{"compound": "Cu1 S1 Sc1 Se2 Sr1", "space_group": "#63", "system": "V(Sr), defect formation energy minimized over growth conditions", "method": "r²SCAN with HSE06 band edges", "remark": "further charges may be stable", "energy of formation for net charge -1 with the electron chemical potential at the VBM [eV]": 1.39, "energy of formation for net charge -2 with the electron chemical potential at the VBM [eV]": 1.54}
{"compound": "Ga2SbAs", "space_group": "I-42d", "system": "Cr on Ga's site, in the growth that favours it most", "method": "r²SCAN+rVV10 with HSE06 band edges", "energy of formation for net charge 0 with the electron chemical potential at the VBM [eV]": 1.30, "energy of formation for net charge -1 with the electron chemical potential at the VBM [eV]": 1.87, "energy of formation for net charge -2 with the electron chemical potential at the VBM [eV]": 3.03}
{"compound": "Cu2GaAlTe4", "space_group": "I-4", "system": "Si on Ga's site, in the growth that favours it most", "method": "r²SCAN+rVV10 with HSE06 band edges", "energy of formation for net charge +1 with the electron chemical potential at the VBM [eV]": 0.06, "energy of formation for net charge 0 with the electron chemical potential at the VBM [eV]": 1.18, "energy of formation for net charge -1 with the electron chemical potential at the VBM [eV]": 2.31}
{"compound": "C4H2Cl2N4O2", "space_group": "#15", "system": "V(C), Wyckoff site 8f, x = 0.11, y = 0.43, z = 0.12, chemical potentials fixed by the decomposition phases", "method": "r²SCAN+rVV10 with HSE06 band edges", "energy of formation for net charge +1 with the electron chemical potential at the VBM [eV]": 0.14, "energy of formation for net charge 0 with the electron chemical potential at the VBM [eV]": 0.90, "energy of formation for net charge -1 with the electron chemical potential at the VBM [eV]": 4.16, "energy of formation for net charge -2 with the electron chemical potential at the VBM [eV]": 7.54}
{"compound": "indium(III) antimonide", "system": "In(Sb), defect formation energy minimized over growth conditions", "method": "r²SCAN+rVV10 with HSE06 band edges", "remark": "further charges may be stable", "energy of formation for net charge 0 with the electron chemical potential at the VBM [eV]": 1.43, "energy of formation for net charge -1 with the electron chemical potential at the VBM [eV]": 1.50, "energy of formation for net charge -2 with the electron chemical potential at the VBM [eV]": 2.08}
{"compound": "Dy1 Na1 Se2", "space_group": "#166", "system": "F(Se), defect formation energy minimized over growth conditions", "method": "r²SCAN+rVV10 with HSE06 band edges", "energy of formation for net charge +1 with the electron chemical potential at the VBM [eV]": -1.36, "energy of formation for net charge 0 with the electron chemical potential at the VBM [eV]": 1.22}
{"compound": "Bi1 F1 S2 Sr1", "space_group": "#129", "system": "V(S), 2c position, (x, y, z) = (0.25, 0.25, 0.81), growth chemical potentials minimizing the defect's E_form", "method": "r²SCAN+rVV10 with HSE06 band edges", "remark": "further charges may be stable; By its imaginary polar vibration the perfect crystal would distort at 0 K, and these numbers are for the undistorted form", "energy of formation for net charge +2 with the electron chemical potential at the VBM [eV]": -1.12, "energy of formation for net charge +1 with the electron chemical potential at the VBM [eV]": 0.09, "energy of formation for net charge 0 with the electron chemical potential at the VBM [eV]": 1.32}
{"compound": "Bi2Ti2O7", "space_group": "C2/m", "system": "O vacancy, site 8j at 0.23 0.33 0.74, in the growth that favours it most", "method": "r²SCAN with HSE06 band edges", "remark": "further charges may be stable", "energy of formation for net charge +2 with the electron chemical potential at the VBM [eV]": -3.39, "energy of formation for net charge 0 with the electron chemical potential at the VBM [eV]": 2.38, "energy of formation for net charge -1 with the electron chemical potential at the VBM [eV]": 5.66, "energy of formation for net charge -2 with the electron chemical potential at the VBM [eV]": 9.19}